amorphous Si3N4 with 4.3 F and 4.3 NH per nm², N atom (bonded to 2 C, and to Si of the surface) of intact adsorbed pyridine, coverage 0.86 per nm²
functional: r2SCAN ΔSCF on r2SCAN+rVV10 geometries
remark: its lab check passed, but had no case like this; one small patch, and a learned potential made the glass; the surface is metastable, as it has a lower form; less sure, as electrons probably drifted into a level that the hole pulls down
E$_B$(N 1s) (adsorbate-free surface E$_{vac}$ = 0, calibrated to one experimental line): 405.75 eV
N 1s core-level shift with respect to the substrate line: 2.94 eV
N 1s XPS shift due to final-state effects, measured from the substrate's own peak: 0.26 eV

Si(100)-(2×1) with two H atoms per dimer, one at each end, N atom (in C4H12N2Sb; bonded to 2 C and Sb; one of 2 alike) of the adsorbed product of the step Si-H* + Sb(NMe2)3 → Si-Sb(NMe2)2* + HNMe2, θ = 0.85 nm⁻²
functional: r2SCAN ΔSCF on r2SCAN+rVV10 geometries
remark: its lab check passed, but had no case like this; the product may have lower forms; less sure, as electrons probably drifted into a level that the hole pulls down
E$_B$(N 1s) (adsorbate-free surface E$_{vac}$ = 0, calibrated to one experimental line): 402.41 eV

($\bar{1}$11) face of monoclinic-phase ZrO$_2$ hydroxylated to 2.3 terminal and 2.3 bridging OH nm⁻² with 2.3 coadsorbed H$_2$O nm⁻², N atom (in C9H24HfN3; bonded to 2 C and Hf; one of 2 alike) of the adsorbed product of the step O-H* + Hf(NEtMe)4 → O-Hf(NEtMe)3* + HNEtMe, θ = 0.75 nm⁻²
functional: PBEsol ΔSCF on r2SCAN+rVV10 geometries
remark: its lab check passed, but had no case like this; the product may have lower forms
E$_B$(N 1s) (adsorbate-free surface E$_{vac}$ = 0, calibrated to one experimental line): 402.19 eV

InGaZnO$_4$ (amorphous, 6.9 surface OH per nm²), N atom (bonded to 2 C and Hf, and to Ga of the surface) of intact adsorbed Hf(NEtMe)4, θ = 0.43 nm⁻²
functional: r2SCAN ΔSCF on r2SCAN+rVV10 geometries
remark: its lab check passed, but had no case like this; one small patch, and a learned potential made the glass; the surface is metastable, as it has a lower form; at best metastable, as a reacted form is lower
E$_B$(N 1s) (adsorbate-free surface E$_{vac}$ = 0, calibrated to one experimental line): 403.28 eV